1. Na₂Ba₂(O₂)₃ in No. 12: r2SCAN density 4.53 g/cm³, energy above competing phases 18 meV/atom, cohesive energy 4.04 eV/atom
2. RbBa₂PCl₂ in No. 164: r2SCAN+rVV10 density 3.66 g/cm³, energy above competing phases 3 meV/atom, cohesive energy 4.00 eV/atom
3. GaTiTeSe₂Cl in No. 164: r2SCAN+D4 density 4.67 g/cm³, states at Fermi level 0.15 per eV per atom
4. Li₁₇MnTiTa₁₇O₃₆ in No. 8: r2SCAN density 9.39 g/cm³, energy above competing phases 53 meV/atom, cohesive energy 6.31 eV/atom
5. Fe₂W₂MoO₁₂ in No. 60: r2SCAN+U density 4.48 g/cm³, energy above competing phases 29 meV/atom
6. Hf3TaNi4AlSn3 in P-42m: r2SCAN density 10.27 g/cm³, energy above competing phases 67 meV/atom, cohesive energy 5.49 eV/atom
7. AlSiS₃ in No. 12: optB86b-vdW density 2.61 g/cm³, energy above competing phases 22 meV/atom
8. TiRe4N3 in P-6m2: r2SCAN density 15.84 g/cm³, energy above competing phases 53 meV/atom, cohesive energy 6.67 eV/atom, states at Fermi level 0.23 per eV per atom
9. K₂Os₂O₉ in No. 15: r2SCAN density 4.35 g/cm³, energy above competing phases 20 meV/atom, cohesive energy 4.62 eV/atom
10. SrZn4S5 in P213: r2SCAN+rVV10 density 4.07 g/cm³, energy above competing phases 87 meV/atom, cohesive energy 3.60 eV/atom
11. Mg₂GeSiN₄ in No. 7: r2SCAN+rVV10 density 3.84 g/cm³, energy above competing phases 3 meV/atom, cohesive energy 5.07 eV/atom
12. KMo₅SeS₉ in No. 2: r2SCAN density 3.92 g/cm³, energy above competing phases 68 meV/atom, cohesive energy 4.56 eV/atom, states at Fermi level 0.16 per eV per atom
13. PbSc7In7TiF48 in P1: r2SCAN0 density 3.76 g/cm³
14. MnHfO3 in R-3: r2SCAN+U density 7.66 g/cm³, energy above competing phases 31 meV/atom
15. Li₂MnTiO₄ in No. 74: r2SCAN+U density 3.90 g/cm³, energy above competing phases 73 meV/atom
16. Sc₆AsSe₅ in No. 12: r2SCAN+rVV10 density 5.06 g/cm³, energy above competing phases 13 meV/atom, cohesive energy 5.32 eV/atom, states at Fermi level 0.49 per eV per atom
17. CoRh2Zn in P4/mmm: r2SCAN density 10.40 g/cm³, energy above competing phases 18 meV/atom, cohesive energy 4.48 eV/atom, states at Fermi level 0.64 per eV per atom
18. Li₆ThZr₂N₆ in No. 162: r2SCAN density 5.41 g/cm³, cohesive energy 4.94 eV/atom
19. Pd4VMo7N6 in P-6m2: r2SCAN density 9.82 g/cm³, energy above competing phases 32 meV/atom, cohesive energy 5.40 eV/atom, states at Fermi level 0.52 per eV per atom
20. LaCeO2 in P-6m2: r2SCAN density 6.54 g/cm³, energy above competing phases 105 meV/atom, cohesive energy 6.37 eV/atom, states at Fermi level 0.50 per eV per atom
21. Al₂S₃ in No. 141: HSE06+D3 density 2.80 g/cm³, energy above competing phases -67 meV/atom [experiment: Al2S3 (phase not stated): density 2.33 g/cm³ (single crystal, X-ray density, X-ray diffraction)]
22. Ta₆CN₂ in No. 149: PBEsol density 15.70 g/cm³, energy above competing phases -13 meV/atom, states at Fermi level 0.29 per eV per atom
23. BaHgCd₂ZnTe₅ in No. 19: r2SCAN+rVV10 density 6.23 g/cm³, cohesive energy 2.71 eV/atom
24. NaPb₂HoO₆ in No. 26: r2SCAN density 8.66 g/cm³